Calculated properties

Compound	Space group	Case	Theory	Remark	Result
HfS1.872O0.128	P-3m1	random alloy	r2SCAN+rVV10	-	mixing energy 8.2 meV/atom; regular solution parameter Ω 0.204 eV per shared site; D_calc 6.03 g/cm³; V/V_Vegard − 1 1.6 %
B-Nb2O5	C2/c	Cr on Nb's site	HSE06 hybrid DFT	further charges may be stable	ZPL position for electron capture by a center of charge -1 2.12 eV; structural relaxation energy after a defect of charge -1 captures an electron 1.35 eV; average phonon energy for electron capture in charge state -1 78 meV; lower bound on the Huang–Rhys factor S for electron capture in charge state -1 17.3; classical CC-diagram barrier to nonradiative electron trapping by a defect of charge -1 0.11 eV